Crystal  Symmetry  System  Functional  Remark  Result
Ca2LaRuO6  Pc  Sr substituting for Ca (6-fold site), 1 in 8  r²SCAN  not the ground state  lattice constant a 5.610 Å; lattice constant b 5.908 Å; lattice constant c 9.860 Å; mean distance from the doped site to its 6 nearest neighbours 2.393 Å; change in volume per atom 1.631 %
Li2PbGeS3Se  Cm  -  GGA-PBEsol  -  lattice constant a 7.775 Å; lattice constant b 9.182 Å; lattice constant c 6.059 Å; density 4.641 g/cm³; mean distance to the nearest neighbour 2.380 Å; β of the conventional cell 129.1 °
HfGe₂  No. 15  Sn dopant on a Ge site (SnGe) (8-fold site), 1 of 20 replaced  r²SCAN  -  lattice constant a 3.808 Å; lattice constant b 15.08 Å; lattice constant c 3.766 Å; mean distance from the doped site to its 8 nearest neighbours 2.845 Å; change in volume per atom 1.297 %
Ti5Ga2Sn  Fmmm  In substituting for Sn, 1 in 4  r²SCAN  -  lattice constant a 9.730 Å; lattice constant b 9.746 Å; lattice constant c 11.60 Å; mean distance from the doped site to its 10 nearest neighbours 2.856 Å; change in volume per atom 0.090 %
RhAgGeS₄  No. 74  As dopant on a S site (AsS) (next to 1 Ag, 1 Ge and 2 Rh), 1 of 16 replaced  r²SCAN  -  lattice constant a 7.207 Å; lattice constant b 7.329 Å; lattice constant c 10.08 Å; mean distance from the doped site to its 4 nearest neighbours 2.464 Å; change in volume per atom 1.077 %
Ga₂Pd₅Mg  No. 139  -  r²SCAN  -  lattice constant a 5.717 Å; lattice constant c 7.242 Å
Mo₅NbTi  No. 42  -  r²SCAN  -  lattice constant a 3.166 Å; lattice constant b 4.530 Å; lattice constant c 31.35 Å
ZnAg₂SiS₄  No. 7  Sb dopant on a S site (SbS) (site 2 of 4), 1 of 16 replaced  HSE  -  lattice constant a 6.526 Å; lattice constant b 6.589 Å; lattice constant c 10.39 Å; mean distance from the doped site to its 4 nearest neighbours 2.651 Å; change in volume per atom 2.231 %
VTiZr₃Ge₃  No. 162  -  r²SCAN  -  lattice constant a 7.828 Å; lattice constant c 5.321 Å
Cu₂AuMg  No. 139  -  r²SCAN  -  lattice constant a 3.858 Å; lattice constant c 7.719 Å
RuAl2  I4/mmm  -  r²SCAN  -  lattice constant a 3.122 Å; lattice constant c 8.443 Å
MoNi2  Cmcm  -  r²SCAN  -  lattice constant a 7.689 Å; lattice constant b 4.487 Å; lattice constant c 4.187 Å; density 9.808 g/cm³; mean distance to the nearest neighbour 2.518 Å; shortest distance between two atoms 2.516 Å
CuSeO₄  No. 2  F dopant on an O site (FO) (site 2 of 4), 1 of 24 replaced  r²SCAN  -  lattice constant a 4.845 Å; lattice constant b 5.192 Å; lattice constant c 7.397 Å; change in volume per atom 1.606 %
Ti7MoCN3  Cm  -  r²SCAN  -  lattice constant a 9.718 Å; lattice constant b 4.194 Å; lattice constant c 8.258 Å
GaZn₅Mn₂  No. 55  -  r²SCAN  -  lattice constant a 5.400 Å; lattice constant b 10.80 Å; lattice constant c 3.804 Å
ordered Cd₀.₇₅Zn₀.₂₅S₀.₅Te₀.₅  No. 25  P dopant on a Te site (PTe) (next to 2 Cd and 2 Zn), 1 of 8 replaced  r²SCAN  -  lattice constant a 4.195 Å; lattice constant b 4.318 Å; lattice constant c 12.23 Å; mean distance from the doped site to its 4 nearest neighbours 2.416 Å; change in volume per atom -2.331 %